Computed values

Task: estimate the r2SCAN+rVV10 result for a free-standing (100) slab of monoclinic (P21/c) HfO2 with 6 cation layers (surface oxygen replaced by chlorine (2 Cl per O), 1 O exchanged per side per 27 Å²) (remark: not checked against measurements).
Answer: CN_eff (cation layer 1 from the surface, two-face average) 5.5, CN_eff (cation layer 2 from the surface, two-face average) 6.5 and CN_eff (cation layer 3 from the surface, two-face average) 6.8

Task: estimate the r2SCAN+rVV10 result for a Pca2_1 Hf0.5Zr0.5O2 (101) slab in vacuum (6 cation layers) ([001] polar axis, Hf and Zr on alternating atomic planes, coverage per 37 Å² of 1 OH⁻ (positive face) and 1 H⁺ (negative face)) (remark: not checked against measurements).
Answer: layer-resolved ECoN, cation layer 1 from the positive (P+) polar surface 5.2, layer-resolved ECoN, cation layer 2 from the positive (P+) polar surface 6.8, layer-resolved ECoN, cation layer 3 from the positive (P+) polar surface 6.8, layer-resolved ECoN, cation layer 4 from the positive (P+) polar surface 6.7, layer-resolved ECoN, cation layer 5 from the positive (P+) polar surface 6.4 and layer-resolved ECoN, cation layer 6 from the positive (P+) polar surface 5.0

Task: estimate the r2SCAN+rVV10 result for a Pca2_1 ZrO2 (111) slab in vacuum (2 cation layers) (polar c axis, 46 Å² surface cell with 4 H2O adsorbed per face and 1 H⁺ moved from the P+ face to the P− face) (remark: not checked against measurements).
Answer: layer-resolved ECoN, cation layer 1 from the positive (P+) polar surface 6.7 and layer-resolved ECoN, cation layer 2 from the positive (P+) polar surface 6.6